1. NH<sub>2</sub>-functionalized (101) face of α-cristobalite SiO<sub>2</sub> (4.9 groups/nm²), band of the rock of NH2 bonded to Hf and Si (one mode per cell) at the reacting site after the step N-H* + Hf(NEtMe)4 → N-Hf(NEtMe)3* + HNEtMe, 1.6 nm² per periodic cell: r2SCAN+rVV10 (remark: one of several forms of this termination; the product may have lower forms; less sure, as it couples to atoms that were held) relative contribution of the named vibration to the band 40 %